First-principles data

Crystal & Symmetry & Method & Remark & net magnetization [μB/atom] & lab value \\
\hline
LiNiFeF$_{6}$ & Cm & PBE & - & 0.33 & - \\
As$_{3}$SeCl & P31m & r2SCAN+D4 & - & 0.00 & - \\
LiFeF4 & P-1 & r2SCAN+U & - & 0.28 & - \\
Ba$_{2}$C$_{2}$O & C2/m & r2SCAN & - & 0.00 & - \\
KNaMn$_{2}$O$_{4}$ & Pm & r2SCAN+U+rVV10 & - & 0.00 & - \\
Mn(NH$_{3}$)O & P2$_{1}$/m & r2SCAN+rVV10 & - & 0.00 & - \\
Tl$_{2}$MoO$_{4}$ (thallium molybdate) & P$\bar{3}$m1 & PBE & - & 0.00 & - \\
inverse spinel cobalt ferrite & P4$_{1}$22 & r2SCAN+U & - & 0.43 & CoFe2O4 (spinel, Fd-3m): saturation moment per atom 0.529 μB \\
LiNbNi$_{2}$Sb$_{2}$ & I$\bar{4}$2d & r2SCAN & - & 0.00 & - \\
cubic perovskite silver niobate & - & r2SCAN+rVV10 & - & 0.00 & - \\
Bi$_{2}$Se$_{3}$ (bismuth(III) selenide) & Pnma & HSE06+D3 & - & 0.00 & - \\
NaHfTaWO$_{8}$ & I$\bar{4}$ & r2SCAN & - & 0.00 & - \\
Pr2O2Te & I4/mmm & PBE & 4f moments left out & 0.00 & - \\
KCoS2 & P21/c & r2SCAN & - & 0.00 & - \\
DyMg7 & Pmmn & PBE & 4f moments left out & 0.00 & - \\
Cs$_{3}$V$_{2}$Br$_{7}$ & Cmmm & r2SCAN & - & 0.00 & - \\
YAuSi & P6$_{3}$/mmc & r2SCAN & - & 0.00 & - \\
Gd$_{3}$Ag$_{2}$Al$_{7}$ & R$\bar{3}$m & r2SCAN & - & 1.85 & - \\
Sr$_{3}$Al$_{2}$Bi$_{4}$ & C2/c & PBE & - & 0.00 & - \\
LiYVO$_{4}$ & Pbcm & r2SCAN+U & - & 0.00 & - \\
rocksalt cesium fluoride & - & r2SCAN+rVV10 & - & 0.00 & - \\
Na3Cu2OsO6 & P-1 & r2SCAN & - & 0.00 & - \\
Y$_{4}$IrGe$_{3}$ & Pmm2 & r2SCAN & - & 0.00 & - \\
UO$_{2}$Cl & Pmma & r2SCAN+rVV10 & - & 0.00 & - \\